RhAuZn2 [P4/mmm] was studied in PBEsol+SOC, where its phonon energy ħω below which 50% of the resistivity ρ(77 K) arises equals 12 meV. Zr3Zn3C [Fd-3m] was studied in r2SCAN meta-GGA, where its phonon energy ħω below which 50% of the resistivity ρ(77 K) arises equals 16 meV. Within r2SCAN meta-GGA, Ti4Ru5Zn [P4/mmm] is found to have a phonon energy ħω below which 50% of the resistivity ρ(77 K) arises of 17 meV. CuRh2Se4 [Fd-3m] was studied in r2SCAN meta-GGA, where its phonon energy ħω below which 50% of the resistivity ρ(77 K) arises equals 9.6 meV. LaZn4 [Cmcm] was studied in r2SCAN meta-GGA, where its phonon energy ħω below which 50% of the resistivity ρ(77 K) arises equals 9.5 meV. Within PBEsol+SOC, ZrSi2-type HfGe2 is found to have a phonon energy ħω below which 50% of the resistivity ρ(77 K) arises of 14 meV. Y2Ru [I4/mcm] was studied in r2SCAN meta-GGA, where its phonon energy ħω below which 50% of the resistivity ρ(77 K) arises equals 10 meV. Ni2Zn3Si [Fd-3m] was studied in r2SCAN meta-GGA, where its phonon energy ħω below which 50% of the resistivity ρ(77 K) arises equals 16 meV. Within r2SCAN meta-GGA, α-PdBi2 [C2/m] is found to have a phonon energy ħω below which 50% of the resistivity ρ(77 K) arises of 7.1 meV. ScRhSb [F-43m] was studied in PBEsol+SOC, where its phonon energy ħω below which 50% of the resistivity ρ(77 K) arises equals 16 meV. Within r2SCAN meta-GGA, CuAl [Pnma] is found to have a phonon energy ħω below which 50% of the resistivity ρ(77 K) arises of 12 meV. SrSn [Cmcm] was studied in r2SCAN meta-GGA, where its phonon energy ħω below which 50% of the resistivity ρ(77 K) arises equals 11 meV. Ir4SiP [P4/mmm] was studied in r2SCAN meta-GGA, where its phonon energy ħω below which 50% of the resistivity ρ(77 K) arises equals 14 meV. Within r2SCAN meta-GGA, pyrite-type PtBi2 [Pa-3] is found to have a phonon energy ħω below which 50% of the resistivity ρ(77 K) arises of 8.4 meV. IrB [Cmcm] was studied in r2SCAN meta-GGA, where its phonon energy ħω below which 50% of the resistivity ρ(77 K) arises equals 10 meV. CrB-type CaSi was studied in r2SCAN meta-GGA, where its phonon energy ħω below which 50% of the resistivity ρ(77 K) arises equals 22 meV. Within PBEsol+SOC, Zr2IrSi2 [P4/mbm] is found to have a phonon energy ħω below which 50% of the resistivity ρ(77 K) arises of 15 meV. TaRu7 [P-6m2] was studied in r2SCAN meta-GGA, where its phonon energy ħω below which 50% of the resistivity ρ(77 K) arises equals 19 meV. Pd2As [Cmc2_1] was studied in r2SCAN meta-GGA, where its phonon energy ħω below which 50% of the resistivity ρ(77 K) arises equals 4.8 meV. Within r2SCAN meta-GGA, Zr5Al2C3 [R-3m] is found to have a phonon energy ħω below which 50% of the resistivity ρ(77 K) arises of 10 meV. Within r2SCAN meta-GGA, Ca3LaMg8 [R3m] is found to have a phonon energy ħω below which 50% of the resistivity ρ(77 K) arises of 12 meV. Within PBEsol+SOC, CaAu4Cd2 [I4/mmm] is found to have a phonon energy ħω below which 50% of the resistivity ρ(77 K) arises of 7.2 meV. Within PBEsol+SOC, W2CoB2 [Immm] is found to have a phonon energy ħω below which 50% of the resistivity ρ(77 K) arises of 20 meV. Within r2SCAN meta-GGA, Sr3Pd2P4 [C2/m] is found to have a phonon energy ħω below which 50% of the resistivity ρ(77 K) arises of 13 meV.